RuPdGaAl (space group Pmmm), neutral Pd monovacancy, 32-atom cell, from the pure elements; r²SCAN+rVV10; defect formation energy 1.48 eV